At the ωB97M-V/SMD//B3LYP-D4 level, the intermediate in the aqueous oxidation of the Si-C bond of Si(OSiH3)3-CH3 (a cluster model of a low-k organosilicate) by H2SO5 (3 further explicit waters, etchant at 1 mol/L, its parts already together, multistep oxidation; at this point: adduct) shows a Wiberg bond index of the Si–C bond to the leaving group of 0.80, a q_IAO(central Si) of 1.77 e and an intrinsic atomic orbital (IAO) charge of the departing carbon of -0.91 e.
At the ωB97M-V/SMD//B3LYP-D4 level, the second transition state in the aqueous cleavage of the Si-C bond of Si(OH)2F-CH3 (a cluster model of a low-k organosilicate) by OH⁻ (3 further explicit waters, etchant at 1 mol/L, associative path; at this point: Si-C breaks and 2 H transfers) shows a Wiberg bond index of the Si–C bond to the leaving group of 0.20, a q_IAO(central Si) of 1.93 e and an intrinsic atomic orbital (IAO) charge of the departing carbon of -1.05 e.
At the ωB97M-V/SMD//B3LYP-D4 level, the second transition state in the aqueous cleavage of the Si-C bond of SiF3-CH3 (a cluster model of a low-k organosilicate) by water (4 further explicit waters, in pure water, associative path; at this point: H transfer) shows a Wiberg bond index of the Si–C bond to the leaving group of 0.79, a q_IAO(central Si) of 1.93 e and an intrinsic atomic orbital (IAO) charge of the departing carbon of -0.94 e.
At the ωB97M-V/SMD//B3LYP-D4 level, the second transition state in the aqueous cleavage of the Si-C bond of Si(OH)3-CH2SiH3 (a cluster model of SiC or SiCO) by OH⁻ (3 further explicit waters, etchant at 1 mol/L, associative path; at this point: Si-C breaks and H transfer) shows a Wiberg bond index of the Si–C bond to the leaving group of 0.16, a q_IAO(central Si) of 1.90 e and an intrinsic atomic orbital (IAO) charge of the departing carbon of -1.25 e.
According to ωB97M-V/SMD//B3LYP-D4, the second transition state in the aqueous cleavage of the Si-C bond of Si(OH)3-CH2CH2SiH3 (a cluster model of SiC or SiCO) by HF (3 further explicit waters, etchant at 1 mol/L, associative path; at this point: Si-C breaks and 2 H transfers) has a Wiberg bond index of the Si–C bond to the leaving group of 0.40, a q_IAO(central Si) of 1.87 e and an intrinsic atomic orbital (IAO) charge of the departing carbon of -0.72 e.
At the ωB97M-V/SMD//B3LYP-D4 level, the first intermediate in the aqueous cleavage of the Si-C bond of Si(OH)3-CH2SiH3 (a cluster model of SiC or SiCO) by acid hydrolysis with H3O⁺ (3 further explicit waters, etchant at 1 mol/L, dissociative path; at this point: with the bond whole) shows a Wiberg bond index of the Si–C bond to the leaving group of 0.27, a q_IAO(central Si) of 1.96 e and an intrinsic atomic orbital (IAO) charge of the departing carbon of -0.99 e.
At the ωB97M-V/SMD//B3LYP-D4 level, the first transition state in the aqueous cleavage of the Si-C bond of Si(CH2SiH3)2(OH)-CH2SiH3 (a cluster model of SiC or SiCO) by F⁻ (3 further explicit waters, etchant at 1 mol/L, associative path; at this point: Si-F forms) shows a Wiberg bond index of the Si–C bond to the leaving group of 0.81, a q_IAO(central Si) of 1.54 e, an intrinsic atomic orbital (IAO) charge of the departing carbon of -1.07 e and a Wiberg bond order of the Si–F bond being formed of 0.19.
At the ωB97M-V/SMD//B3LYP-D4 level, the second transition state in the aqueous cleavage of the Si-C bond of SiF3-CH3 (a cluster model of a low-k organosilicate) by acid hydrolysis with H3O⁺ (4 further explicit waters, etchant at 1 mol/L, associative path; at this point: Si-O forms, Si-C breaks and H transfer) shows a Wiberg bond index of the Si–C bond to the leaving group of 0.46, a q_IAO(central Si) of 1.99 e and an intrinsic atomic orbital (IAO) charge of the departing carbon of -0.88 e.
According to ωB97M-V/SMD//B3LYP-D4, the intermediate in the aqueous oxidation of the Si-C bond of Si(OSiH3)3-CH3 (a cluster model of a low-k organosilicate) by peracetic acid (3 further explicit waters, etchant at 1 mol/L, multistep oxidation; at this point: adduct) has a Wiberg bond index of the Si–C bond to the leaving group of 0.79, a q_IAO(central Si) of 1.76 e and an intrinsic atomic orbital (IAO) charge of the departing carbon of -0.91 e.
At the ωB97M-V/SMD//B3LYP-D4 level, the first transition state in the aqueous cleavage of the Si-C bond of SiF3-CH3 (a cluster model of a low-k organosilicate) by HF2⁻ (1 further explicit water, etchant at 1 mol/L, associative path; at this point: Si-F forms and H transfer) shows a Wiberg bond index of the Si–C bond to the leaving group of 0.84, a q_IAO(central Si) of 1.99 e, an intrinsic atomic orbital (IAO) charge of the departing carbon of -0.95 e and a Wiberg bond order of the Si–F bond being formed of 0.13.
According to ωB97M-V/SMD//B3LYP-D4, the first transition state in the aqueous cleavage of the Si-C bond of Si(OH)3-CH2SiH3 (a cluster model of SiC or SiCO) by water (helped by ethylenediamine) (3 further explicit waters, etchant at 1 mol/L, associative path; at this point: Si-O forms and H transfer) has a Wiberg bond index of the Si–C bond to the leaving group of 0.75, a q_IAO(central Si) of 1.76 e, an intrinsic atomic orbital (IAO) charge of the departing carbon of -1.10 e and a Wiberg bond order of the Si–O bond being formed of 0.37.
At the ωB97M-V/SMD//B3LYP-D4 level, the intermediate in the aqueous cleavage of the Si-C bond of Si(OH)3-CH3 (a cluster model of a low-k organosilicate) by OH⁻ with N(CH3)4⁺ (3 further explicit waters, etchant at 1 mol/L, its parts already together, associative path; at this point: adduct) shows a Wiberg bond index of the Si–C bond to the leaving group of 0.74, a q_IAO(central Si) of 1.77 e and an intrinsic atomic orbital (IAO) charge of the departing carbon of -0.92 e.